1. triclinic PtIn<sub>8</sub>(PF<sub>6</sub>)<sub>7</sub>F<sub>6</sub> (space group P1), (010) surface: r2SCAN γ<sub>surf</sub> 0.18 J/m2